First-principles data

- bare Mo(110) versus amorphous Si3N4 with 4.3 NH2 and 4.3 NH per nm², initial uptake of Mo(CO)6 after the inhibitor pivalic acid (100 Pa; a layer with a one-molecule gap in each cell wherever it stays), precursor at 10 Pa: transition-state theory on optB88-vdW//r2SCAN+rVV10 (no better than guessing on published processes) (remark: r2SCAN+rVV10 missed its lab check on sticking probabilities; first steps on ideal surfaces, not a film's selectivity; one patch of a glass that a learned potential made; the slab has a lower form; this approach missed its lab check on selectivity; uptake on Mo(110) is rough) lg of the substrate-to-substrate uptake rate ratio, Mo(110) divided by Si3N4, T = 150 °C 12.0, lg of the substrate-to-substrate uptake rate ratio, Mo(110) divided by Si3N4, T = 250 °C 10.5, lg of the substrate-to-substrate uptake rate ratio, Mo(110) divided by Si3N4, T = 350 °C 9.4